Simulation summary

r2SCAN with independent particles and HSE06's gap, at long wavelengths run on SrCaGe [Pnma, no. 62], gap: HSE06, wavelength: 589, thickness: 500 finished: long-wave refractive index by independent particles = 3.54, long-wave birefringence by independent particles = 0.022
r2SCAN with independent particles and HSE06's gap, at long wavelengths run on Cu7TlP16 [P1], gap: HSE06, wavelength: 589, thickness: 500 finished: long-wave refractive index by independent particles = 3.87, long-wave birefringence by independent particles = 0.295